First-principles data

| compound | space group | case | theory | remark | result |
|---|---|---|---|---|---|
| TiSnS3Se | - | nanosheet | HSE06 | doubtful | E_vac − E_CBM 6.21 eV |
| Sr2TiRuO6 | Fm-3m | - | r2SCAN+D3(BJ)-ATM | - | E_f -2.81 eV per atom |
| (110)-oriented ZrRuSb surface | F-43m | 6.6-Å-thick slab | TM | - | calculated E_gap 0.00 eV |
| TiCo4Au | F-43m | Ag atom occupying an Au lattice site, on 1 of 4 sublattice sites | PET-OMat-S (machine-learned potential) | - | substitution energy E_sub 0.62 eV |
| Ag4TeO4S | P213 | - | LDA | doubtful: it includes the strain energy of another functional's geometry | E_f -0.79 eV per atom |
| (10-10)-oriented Fe2Co3Ge surface | P-3m1 | 10.3-Å-thick slab | HISS | - | net spin moment 1.87 μB/atom |
| Hf4VC5 | - | film with its surfaces parallel to the (001) planes, roughly 11 Å in thickness, a {100} face of the cubic parent, outermost carbon substituted with silicon | HSE06 | - | calculated E_gap 0.00 eV |
| Ca2Rh | I4/mcm | - | PBEsol | without LO-TO splitting | highest phonon wavenumber at q = 0 (without LO–TO splitting) 217 cm⁻¹ |